Calculated properties

* transition state of the gas-phase abstraction MoH2Cp2 + F → MoHCp2 + HF, doublet PES: ωB97X-D3(BJ) d(Mo–H) of the breaking bond 1.68 Å, Mayer bond order of the breaking Mo–H bond 0.67, length of the forming F–H bond 1.60 Å, Mayer bond order of the forming F-H bond 0.15